[r2SCAN on PBEsol geometries] non-crystalline TiC, prepared by the melt-quenching technique (remark: some light atoms bonded to each other; not fully relaxed; a learned potential made the glass): total DOS per atom at the Fermi energy = 0.40 states/(eV atom), energy above the Fm-3m crystal = 0.525 eV/atom
[HSE06] vanadium on W's site beside O on Se's site in free-standing monolayer 2H-WSe2 (remark: depends on the cell's size; such values missed their lab check): charge-state transition level (+1/0) referenced to the VBM = -0.18 eV, donor ionization energy (+1/0) = 2.25 eV, charge-state transition energy E(+1/0) on the absolute vacuum scale = -5.65 eV